At the mBEEF level, MoHf4Si3C8 [P3m1] shows an electronic DOS in a window of about ±0.4 eV centered on the Fermi energy of 0.224 states/eV per atom.

According to PET-OMat-S (machine-learned potential), SnCd2Sr3Ge [C2/m] has a cell volume per atom of 32.5 Å³/atom.

According to PBEsol+SOC, MnCo2Fe9 [P4/mmm] has an electronic DOS in a window of about ±0.4 eV centered on the Fermi energy of 0.983 states/eV per atom, a largest atomic spin magnetic moment of 2.575 μ_B and a maximum absolute local orbital moment of 0.075 μ_B.

According to r2SCAN+D3(BJ), C4H8N2S4 [C2/m] has a hole eff. mass (directional harmonic avg.) of 1.005 mₑ.

At the EAM (force field) level, Ti3Al (trititanium aluminide) [P63/mmc] ([1-100], [0001] shear strain component = +5.4%) shows a strain-induced change in total energy of 3.930 meV per atom and a shear stress σs of 1.267 GPa.

At the GGA-PBEsol level, Ni2Co4Nb5Ta [Imm2] shows a crystal density of 10.00 g/cm^3, a nearest-neighbor distance averaged over all atoms of 2.510 Å, a lattice parameter a of 4.213 Å, a length of lattice vector b of 12.04 Å, a c of 6.534 Å and an average nearest-neighbor distance at the 8-coordinate Ta site of 2.476 Å.

At the r2SCAN+rVV10 level, ZnTiN2 (zinc titanium nitride) [P3m1] shows a hole eff. mass (directional harmonic avg.) of 0.426 mₑ.

At the r²SCAN level, Ag4CuIn3 [P3m1] (+1.6% biaxial strain in the (11-20) plane) shows a perpendicular strain ε⊥ along the (11-20) normal of -1.624 %.

At the SevenNet-0 (machine-learned potential) level, Ni4Ti3Ge2Si2 [Immm] (ε_biax = +2% in the (001) plane) shows a cell volume per atom of 13.6 Å³/atom.

According to PBEsol+SOC, AlHg4Hf5 [P4/mmm] has a cell volume per atom of 19.5 Å³/atom.

At the r²SCAN level, Mg2LuYP2O2 [P2/m] shows a hole eff. mass (directional harmonic avg.) of 0.623 mₑ and a median energy of optical transitions of 5.589 eV.

At the HSE level, Cu3Ag2Co2 [Cm] (remark: doubtful) shows a ΔEf of 0.09 eV atom⁻¹.